{"compound": "AuPd2W3Hf6", "space_group": "Cmmm, no. 65", "method": "optB88-vdW", "remark": "doubtful: it includes the strain energy of another functional's geometry", "formation energy [eV/atom]": -0.36}
{"compound": "Rb2PbZnF6", "space_group": "Fm-3m", "method": "r2SCAN meta-GGA", "formation energy [eV/atom]": -2.74}
{"compound": "In4HgSeTe2", "space_group": "P2/m", "method": "DFT (PBEsol)", "formation energy [eV/atom]": -0.26}
{"compound": "barium orthothiosilicate (Ba2SiS4)", "space_group": "P2_1/m, no. 11", "method": "PET-OMat-S (machine-learned potential)", "formation energy [eV/atom]": -1.63}
{"compound": "ordered YTe0.5S0.5", "space_group": "P6_3/mmc, no. 194", "method": "BEEF-vdW", "formation energy [eV/atom]": -1.72}
{"compound": "Ca2H2BrI", "space_group": "P4mm, no. 99", "method": "HSE06 hybrid DFT", "formation energy [eV/atom]": -1.37}
{"compound": "Rh2Sn3Si", "space_group": "Fmm2", "method": "PET-OMat-S (machine-learned potential)", "formation energy [eV/atom]": -0.32}
{"compound": "Cs2Sr2PAs", "space_group": "P4mm", "method": "PET-OMAD-S (machine-learned potential)", "formation energy [eV/atom]": -0.79}
{"compound": "Ta2TiC2", "space_group": "Immm, no. 71", "method": "RPA@r2SCAN", "formation energy [eV/atom]": -0.72}
{"compound": "ordered InP0.75Sb0.25", "space_group": "I-42m, no. 121", "method": "rev-vdW-DF2", "remark": "doubtful: it includes the strain energy of another functional's geometry", "formation energy [eV/atom]": -0.14}
{"compound": "BeHgS2", "space_group": "I-42d", "method": "DFT (PBEsol)", "formation energy [eV/atom]": -0.63}
{"compound": "Y4P3Se", "space_group": "I4/mmm, no. 139", "method": "DFT (PBEsol)", "formation energy [eV/atom]": -1.80}
{"compound": "AlGa6P3Sb4", "space_group": "R3m, no. 160", "method": "DFT (PBEsol)", "formation energy [eV/atom]": -0.17}
{"compound": "NiAuYGe2", "space_group": "I-4m2, no. 119", "method": "HSE06 hybrid DFT", "remark": "doubtful: it includes the strain energy of another functional's geometry", "formation energy [eV/atom]": -0.60}
{"compound": "ordered Cd0.5Zn0.5S0.25Se0.75", "space_group": "P3m1, no. 156", "method": "DFT (PBEsol)", "formation energy [eV/atom]": -0.62}
{"compound": "PtNiCo4Fe2B4", "space_group": "Amm2, no. 38", "method": "rMS-RPBEl", "remark": "doubtful: it includes the strain energy of another functional's geometry", "formation energy [eV/atom]": -0.23}
{"compound": "Ga4Al2N4SbP", "space_group": "Cm", "method": "r2SCAN meta-GGA", "formation energy [eV/atom]": -0.41}
{"compound": "Lu4S", "space_group": "R-3m, no. 166", "method": "r2SCAN+SOC", "formation energy [eV/atom]": -0.81}
{"compound": "InGeAlTe3", "space_group": "P3m1, no. 156", "method": "vdW-DF3-opt1", "formation energy [eV/atom]": -0.24}
{"compound": "TiVBr6", "space_group": "P-31m", "method": "DFT-LDA", "remark": "doubtful: it includes the strain energy of another functional's geometry", "formation energy [eV/atom]": -1.38}
{"compound": "NiLaN", "space_group": "P4_2/mmc, no. 131", "method": "rSCAN", "remark": "doubtful: it includes the strain energy of another functional's geometry", "formation energy [eV/atom]": -0.99}
{"compound": "La4CuIn", "space_group": "P4/mmm", "method": "rev-vdW-DF2", "remark": "doubtful: it includes the strain energy of another functional's geometry", "formation energy [eV/atom]": -0.18}
{"compound": "SnInPd", "space_group": "P6_3mc, no. 186", "method": "mBEEF", "remark": "doubtful: it includes the strain energy of another functional's geometry", "formation energy [eV/atom]": -0.39}
{"compound": "beta-dialuminium titanium pentaoxide", "space_group": "Cmcm, no. 63", "method": "DFT (PBEsol)", "formation energy [eV/atom]": -3.13, "measured": "formation enthalpy -2607 kJ/mol (298 K)"}